Compound	Case	Functional	Remark	¹¹⁵In C_Q [MHz]
amorphous InGaZnO4 quenched at 3 K/ps	In atom (bonded to 4 O; to 5 O without the defect; 2.21 Å from the defect) at an O vacancy (charge +2; the missing O was bonded to 1 In, 1 Ga and 2 Zn; nearest metals Zn at 2.1 Å, In at 2.2 Å, Zn at 2.3 Å, Ga at 2.6 Å and Ga at 3.6 Å)	HSE06 on r²SCAN geometries	such values missed their lab check, which had only other elements; a learned potential made the glass; includes a lasting rearrangement of the glass; the sign means little, as η is near 1	218